Computed values

| Crystal | Case | Functional | Remark | Result |
|---|---|---|---|---|
| two-Si-backed N dangling-bond trap near Si3N4 on polar-face Al0.25Ga0.75N | 2.7 Å into the amorphous Si3N4 from interface 1, the metal face, (0001), of Al0.25Ga0.75N against Si3N4, total charge +1, reaction: among the atoms of N-H + H on an anion, a step that breaks Al-H, N-H and N-H and forms H-H and N-H | r²SCAN + harmonic transition-state theory | one path at one site in one model; a more direct path may be much lower; only H's modes are counted; no tunnelling; not checked against measurements | forward kinetic isotope effect, kH/kD, at 125 °C 5.3; forward kinetic isotope effect, kH/kD, at 400 °C 2.5; kr,H/kr,D at 125 °C 3.9; kr,H/kr,D at 400 °C 2.5 |
| a regular O atom near the interface of SiO2 on Si0.75Ge0.25(001) strained to Si | 0.3 Å into the Si0.75Ge0.25 from interface 1, total charge +1, reaction: H in a bond of the channel → H on the interface's O | r²SCAN + harmonic transition-state theory | one path at one site in one model; only H's modes are counted; no tunnelling; not checked against measurements | forward kinetic isotope effect, kH/kD, at 125 °C 2.7; forward kinetic isotope effect, kH/kD, at 400 °C 1.9; kr,H/kr,D at 125 °C 5.6; kr,H/kr,D at 400 °C 2.8 |
| an O vacancy near the interface of HfO2/SiO2 on Si(110) | 0.5 Å into the amorphous SiO2 from interface 1, the upper (110) face of Si against SiO2, total charge 0, reaction: Si-Si + HF → Si-F + H-Si | r²SCAN + harmonic transition-state theory | one path at one site in one model; only H's modes are counted; no tunnelling; not checked against measurements | forward kinetic isotope effect, kH/kD, at 125 °C 2.8; forward kinetic isotope effect, kH/kD, at 400 °C 2.0; kr,H/kr,D at 125 °C 2.0; kr,H/kr,D at 400 °C 1.7 |
| a Ge dangling bond (backed by two Si and one Ge) near the interface of SiO2 on relaxed Si0.25Ge0.75(001) | 0.9 Å into the Si0.25Ge0.75 from interface 1, total charge 0, reaction: Ge-H + H′2 → Ge-H′ + HH′ | r²SCAN + harmonic transition-state theory | one path at one site in one model; only H's modes are counted; no tunnelling; the same calculation in HSE06 missed its lab check | forward kinetic isotope effect, kH/kD, at 125 °C 3.1; forward kinetic isotope effect, kH/kD, at 400 °C 2.5 |
| (Al2Ga)≡N• dangling bond near the SiO2/polar Al0.25Ga0.75N interfaces | 0.8 Å into the Al0.25Ga0.75N from interface 2, the N face, (000-1), of Al0.25Ga0.75N against SiO2, total charge 0, reaction: N-H + H′2 → N-H′ + HH′ | r²SCAN + harmonic transition-state theory | one path at one site in one model; only H's modes are counted; no tunnelling; not checked against measurements | forward kinetic isotope effect, kH/kD, at 125 °C 3.3; forward kinetic isotope effect, kH/kD, at 400 °C 2.6; kr,H/kr,D at 125 °C 3.3; kr,H/kr,D at 400 °C 2.6 |
| O₂Si-back-bonded Si dangling bond near the SiO2/Si(110) interface | 1.4 Å into the amorphous SiO2 from interface 1, total charge 0, reaction: among the atoms of Si• + H2S, a step that breaks S-H and forms Si-H | r²SCAN + harmonic transition-state theory | one path at one site in one model; a more direct path may be much lower; the reactants have a lower arrangement; only H's modes are counted; no tunnelling; not checked against measurements | forward kinetic isotope effect, kH/kD, at 125 °C 2.4; forward kinetic isotope effect, kH/kD, at 400 °C 1.8 |
| Si DB backed by three Si atoms near the Si(001)/Al2O3 interface | 0.5 Å into the Si from interface 2, the lower (001) face of Si against Al2O3, total charge 0, reaction: Si-H + H′2 → Si-H′ + HH′ | r²SCAN + harmonic transition-state theory | one path at one site in one model; only H's modes are counted; no tunnelling; the same calculation in HSE06 missed its lab check | forward kinetic isotope effect, kH/kD, at 125 °C 2.7; forward kinetic isotope effect, kH/kD, at 400 °C 2.3; kr,H/kr,D at 125 °C 2.8; kr,H/kr,D at 400 °C 2.3 |
| •O=Hf2 center near the interface of a-HfO2 with single-layer WS2 | 1.5 Å into the amorphous HfO2 from interface 2, total charge 0, reaction: O-H → bare O + H on a nearby anion | r²SCAN+rVV10 + harmonic transition-state theory | one path at one site in one model; only H's modes are counted; no tunnelling; not checked against measurements | forward kinetic isotope effect, kH/kD, at 125 °C 4.0; forward kinetic isotope effect, kH/kD, at 400 °C 2.5 |
| a regular Al-O bond near the interface of amorphous Al2O3 on SnO(001) | 0.4 Å into the amorphous Al2O3 from interface 1, total charge 0, reaction: Al-O + H2O → Al-OH + H-O | r²SCAN+rVV10 + harmonic transition-state theory | one path at one site in one model; may include a change elsewhere in the stack; only H's modes are counted, with one too many at the saddle; no tunnelling; not checked against measurements | forward kinetic isotope effect, kH/kD, at 125 °C 1.7; forward kinetic isotope effect, kH/kD, at 400 °C 1.4; kr,H/kr,D at 125 °C 1.6; kr,H/kr,D at 400 °C 1.3 |
| near-interface Si-O bond (regular, non-defective) in SiO2 on polar-face 4H-SiC, structural model 3 | 0.2 Å into the amorphous SiO2 from interface 1, the Si face, (0001), of 4H-SiC against SiO2, total charge 0, reaction: Si-O + NH3 → Si-NH2 + H-O | r²SCAN + harmonic transition-state theory | one path at one site in one model; the bonds that change differ from those named; only H's modes are counted, with one too many at the saddle; no tunnelling; not checked against measurements | forward kinetic isotope effect, kH/kD, at 125 °C 1.2; forward kinetic isotope effect, kH/kD, at 400 °C 1.0; kr,H/kr,D at 125 °C 1.0; kr,H/kr,D at 400 °C 1.0 |
| regular Si-N bond adjacent to the Si4O5N2/Si(001) interface | 0.9 Å into the Si from interface 1, total charge 0, reaction: Si-N + H2 → Si-H + H-N | r²SCAN + harmonic transition-state theory | one path at one site in one model; only H's modes are counted; no tunnelling; not checked against measurements | forward kinetic isotope effect, kH/kD, at 125 °C 2.4; forward kinetic isotope effect, kH/kD, at 400 °C 2.0; kr,H/kr,D at 125 °C 3.1; kr,H/kr,D at 400 °C 2.1 |
| dangling orbital on indium coordinated by two As and one O in the vicinity of the interface that HfO2 forms with the In-terminated (001) surface of InAs | 0.3 Å into the InAs from interface 1, the upper cation-terminated (001) face of InAs against HfO2, total charge 0, reaction: among the atoms of In• + HF, a step that breaks As-In and F-H and forms As-H | r²SCAN + harmonic transition-state theory | one path at one site in one model; a more direct path may be much lower; only H's modes are counted; no tunnelling; not checked against measurements | forward kinetic isotope effect, kH/kD, at 125 °C 3.7; forward kinetic isotope effect, kH/kD, at 400 °C 2.3; kr,H/kr,D at 125 °C 2.2; kr,H/kr,D at 400 °C 1.7 |
| •N≡Ga3 center near the interface of Al2SiO5 on GaN(0001) | 1.0 Å into the GaN from interface 2, the N face, (000-1), of GaN against Al2SiO5, total charge 0, reaction: N-H + H′2 → N-H′ + HH′ | r²SCAN + harmonic transition-state theory | one path at one site in one model; only H's modes are counted; no tunnelling; not checked against measurements | forward kinetic isotope effect, kH/kD, at 125 °C 3.2; forward kinetic isotope effect, kH/kD, at 400 °C 2.6; kr,H/kr,D at 125 °C 3.2; kr,H/kr,D at 400 °C 2.6 |